Simulation summary

formula & symmetry & case & method & remark & result \\
\hline
MoP & P-6m2 & free-standing 1.11 nm thick (0001) film, 7 atomic layers, both faces Mo-terminated, with 5.5 O atoms/nm² adsorbed in an ordered layer on the top face, 300 K, current along [1-100] & r2SCAN & not checked against measurements & ballistic conductance per width 7.33 G₀/nm; ballistic conductance per cross-sectional area 0.510 ×10¹⁵ S/m²; ratio to the bulk's ballistic conductance per area 0.860; ratio to the bulk's conductivity (at the same constant relaxation time) 0.392; ratio to the clean film's ballistic conductance (along the same crystal direction) 0.883 \\
CH3C(CH2)CH3 adsorbed on Si-terminated hexagonal MoSi2(10-11) & - & - & r2SCAN+rVV10//rev-vdW-DF2 & the same calculation in rev-vdW-DF2 missed its lab check & adsorption energy (negative if bound) -1.53 eV; formation energy (against CH4(g) and H2(g)) 2.17 eV \\
a-SiO$_2$ (4.1 OH/nm²) & - & band of the rock of CH3 bonded to Si (mixed with the symmetric Si-O stretch of O bonded to two Si; the 2nd highest in wavenumber of 3 such; 2 modes per cell) at the reacting site after the step O-H* + O-SiMe2(NMe2)* → (O)2SiMe2* + HNMe2 (earlier: SiMe2(NMe2)2 binds at O-H and loses NMe2 as HNMe2), 1.5 nm² cell & r2SCAN+rVV10 & such values missed their lab check in r2SCAN+rVV10; one small patch, and a learned potential made the glass; the product may have lower forms & harmonic wavenumber of the band's lowest mode 747 cm-1; harmonic wavenumber of the band's highest mode 765 cm-1 \\
aqueous equilibrium [FeCl3(H2O)3]⁻ + Cl⁻ ⇌ [FeCl4]²⁻ + 3 H2O & - & - & r2SCAN-D4/SMD//B3LYP-D4 with 12 explicit outer waters & the same calculation in ωB97M-V/SMD missed its lab check; the method's mean absolute error on like measurements is 1.9 log units & log10 of the binding constant at 25 °C -5.3 \\
hydrogen interstitial in a-InGaZnO$_4$ & - & - & DD-PBE0 & a learned potential made the glass; not checked against measurements; leaves out levels buried in the valence band; some of its traps are shallow in r2SCAN, and may ionise in a larger cell & standard deviation over sites of the filled Kohn-Sham defect level (charge -1, as a hydroxyl beside two trapped electrons) 0.54 eV \\
Rh$_2$Si & Pnma, orthorhombic & randomly distributed Rh_Si substitutional defects, 6.2 per 100 lattice sites, or 19% of the Si sites & PBEsol & the perfect host distorts too & density of states at the Fermi level 0.98 states/(eV atom) \\
Ge(111) with one Cl bonded to every outermost Ge atom & - & etch step (*Ge)3GeCl + HCl(g) → (*Ge)2GeCl2 + *GeH (HCl breaking the Ge-Ge back bond), 1.25 nm² cell & rev-vdW-DF2//r2SCAN+rVV10 & not checked against measurements & adsorption energy before reaction (negative if bound) -0.13 eV; reaction energy (from the separated reactants to the product) 1.18 eV \\
amorphous indium gallium zinc oxide with an atomic ratio of In:Ga:Zn = 1:1:2 & - & Zn atom (bonded to 4 O; 2.96 Å from the defect) at an O vacancy holding two H (charge 0; as two H on metals; the missing O was bonded to 2 In and 2 Zn; nearest metals Zn at 2.1 Å, Zn at 2.2 Å, In at 2.2 Å, In at 2.5 Å and Zn at 3.5 Å) & LAK on r2SCAN geometries & such values missed their lab check; a learned potential made the glass & quadrupole coupling C_Q of ⁶⁷Zn 23.4 MHz \\
gas-phase reaction W((CH3)3CN)2(N(CH3)2)2 → W((CH3)3CN)2(N(CH3)2) + N(CH3)2 & - & - & optB88-vdW//PBE0-D3(BJ) & not checked against measurements & reaction enthalpy at 298 K 351.8 kJ/mol \\
single palladium adatom on a bare TiN(100) surface & - & unreacted with the surface & PBEsol & the same calculation in r2SCAN+rVV10 missed its lab check & binding energy against the free atom (positive if bound) 2.82 eV \\
gaseous Zr(SiH3)(OMe)3 & - & name: trimethoxo(silyl)zirconium & ωB97M-V//ωB97X-D3(BJ) & - & Si 3p share of the orbital emptied by vertical ionization 57 %; Zr 4d share of the orbital emptied by vertical ionization 17 %; H 1s share of the orbital emptied by vertical ionization 10 %; Zr 5s share of the orbital emptied by vertical ionization 7 %; Si 3s share of the orbital emptied by vertical ionization 4 %; share of the orbital emptied by vertical ionization that lies outside the free atoms' occupied shells 5 % \\
initially bare amorphous Al2O3, after adsorbing 2.7 HF per nm² & - & removal of one surface atom as AlF3(g), 1.11 nm² cell & r2SCAN+rVV10 & not checked against measurements; a rebuilt layer, which a real surface needn't reach; an upper bound; one patch of a glass that a learned potential made & removal energy (at the easiest site found, with any ligands taken from the surface) 5.55 eV \\
the gas-phase dissociative electron attachment e⁻ + SiMe2(OSiMe3) → SiMe(OSiMe3)⁻ + CH3 & - & - & CCSD(T)//ωB97X-D3(BJ) & not checked against measurements & thermochemical threshold energy at 0 K 2.05 eV \\
bare Cu(111) & - & reaction Ru(EtCp)2 → C14H17Ru* + H* (by C-H scission; Ru(EtCp)2 = bis(ethylcyclopentadienyl)ruthenium) at a full inhibitor layer of butylphosphonic acid (bound by BuPO3H2 → PC4H10O3* + ½ H2; 5.4 per nm²), less one molecule per cell,, 1.48 nm² cell, gas at 10 Pa & transition-state theory on rev-vdW-DF2//r2SCAN+rVV10 & not checked against measurements; an unconfirmed saddle; the inhibitors move aside, over an unknown barrier; the reference layer relaxed to a lower form; with estimated vibrations & Arrhenius activation energy of the reaction from the adsorbed state (250 °C) 2.76 eV; log10 of the rate constant of the reaction from the adsorbed state in s⁻¹ (250 °C) -12.7; log10 of the reverse rate constant in s⁻¹ (250 °C) 10.4; log10 of the reaction probability per collision (250 °C) -27.8 \\
amorphous HfO$_2$ surface with an OH density of 6.7 nm⁻² & - & reaction [C2H5S]* + Hf(NMe2)4 → NMe2* + [C2H5S]Hf(NMe2)3 (Hf(NMe2)4 = tetrakis(dimethylamido)hafnium) at a full inhibitor layer of ethanethiol (bound by EtSH + OH* → C2H5S* + H2O; 3.3 per nm²), less one molecule per cell,, 1.19 nm² cell & r2SCAN+rVV10 & an unconfirmed saddle; one patch of a glass that a learned potential made & reacting Hf-S distance at the transition state (shorter of two) 2.50 Å; reacting Hf-S distance at the transition state (longer of two) 3.16 Å; reacting N-Hf distance at the transition state (shorter of two) 2.16 Å; reacting N-Hf distance at the transition state (longer of two) 3.35 Å \\
Mo growth on Mo(321) by thermal ALD with alternating Mo(N(CH$_3$)$_2$)4 and H$_2$O pulses & - & doses: 10 Pa for 2 s then 100 Pa for 10 s, with 5 s purges & a mean-field microkinetic model on optB88-vdW//rev-vdW-DF2 (worse than guessing on published processes) & this model missed its lab check; every site acts as a step edge in the model; the model has no sink for the precursor's carbon, so any that stays limits growth; no sign that the precursor is stable; saturation is unsure, as dense layers rebuild the surface & highest temperature of the ALD window (scanned from 50 to 400 °C) 400 °C \\
Ru & P6$_3$/mmc, hexagonal & Na diffusing by the vacancy mechanism, on Ru's site, paired with a vacancy of Ru & optB86b-vdW on r2SCAN geometries & not checked against measurements & migration barrier (in all three dimensions) 2.18 eV; top of the highest hop in which the guest moves (above the lowest guest-vacancy pair) 0.42 eV; solute-vacancy binding energy (positive if they attract) 0.49 eV \\
(111)-oriented CoSi$_2$ with a bare surface ending in the atomic planes Si, Co, Si & - & surface Co atom (bonded to 7 Si, and to Sn of the adsorbate; 0.4 Å below the adsorbate-free surface's top heavy atom) beside reacted Sn(NMe2)4 (split into C6H18N3Sn (on Co and Si) and C2H6N (on Si)), coverage 0.91 per nm² & PBEsol ΔSCF on r2SCAN+rVV10 geometries & its lab check passed, but had no case like this; its calibration, in a metal, may not carry over; other products may be lower & core-level Co 2p3/2 binding energy (from the Fermi level, calibrated to one measured line) 778.39 eV \\
PH$_3$ on β-Ga$_2$O$_3$(010) with a fluorinated surface of 2.9 terminal and 8.7 bridging F per nm² & - & coverage 0.73 per nm², intact & rev-vdW-DF2//r2SCAN+rVV10 & not checked against measurements; the surface is metastable, as it has a lower form; a bond of the surface opens & adsorption energy (negative if bound) -1.30 eV \\
aqueous species Ca(C$_2$H$_4$NO$_2$)(H$_2$O)$_5$⁺ & - & pentagonal bipyramidal, singlet, ligand bound by 2 carboxyl O; ligand, in any protonation state: glycinate & ωB97M-V/SMD//B3LYP-D4 with no outer waters & - & intrinsic atomic orbital charge on Ca 1.76 e; intrinsic atomic orbital charge on the glycinate ligand -0.92 e; mean intrinsic atomic orbital charge per water ligand 0.03 e; intrinsic atomic orbital charge on the most positive H 0.431 e \\
3C-SiC & F-43m & K on Si's site, charge +1, 2 unpaired electrons & r2SCAN & - & on-site force constant of K (softest direction) 9.5 eV/Å²; on-site force constant of K (intermediate direction) 9.5 eV/Å²; on-site force constant of K (stiffest direction) 10.0 eV/Å² \\
unsupported 8-cation-layer ZrO$_2$ (110) slab cleaved from the tetragonal P42/nmc phase & - & indexed on a 3.6 × 3.6 × 5.2 Å cell, with 2 H2O taken up on each face per 26 Å² cell & r2SCAN+rVV10 & not checked against measurements; sensitive to the arrangement of H; the k-mesh can miss a band edge & ionisation energy (mean of both faces) 5.98 eV; electron affinity (mean of both faces) 1.38 eV; calculated band gap (counting any surface states) 4.60 eV \\
gas-phase dissociation Ti(NH2)(NMe2)2 → Ti(NH2)(NMe2) + NMe2 & - & - & PBE0-D3(BJ)//ωB97X-D3(BJ) & not checked against measurements; a structure keeps a stray imaginary mode & bond dissociation energy at 0 K 3.45 eV \\
O vacancy in a stack of orthorhombic Hf0.5Zr0.5O2 between W(001) electrodes & - & 6.5 Å from the electrode's outer plane at interface 2, in the orthorhombic Hf0.5Zr0.5O2, at a site bonded to 2 Hf + 1 Zr, 7.5×10¹³ per cm² & r2SCAN & one site in one model; includes a wider rearrangement of the stack; not checked against measurements & formation energy at the electrode's Fermi level (against O2 molecules) 5.87 eV; scavenging energy to move this site's O into the electrode (negative if favourable) (between the electrode's inner atoms) 5.48 eV; energy to move this site's O to the nearer interface (negative if favourable) 0.87 eV \\